First-principles data

Task: estimate the DFT (LDA) result for the (1 1 0) RhAl3 surface (space group P4/mmm) (6.0 Å thick).
Answer: workfunction 4.69 eV

Q: What does r²SCAN+rVV10 give for a sheet of NbW2S6 (space group Cm) (1 layer)?
A: The workfunction is 5.93 eV.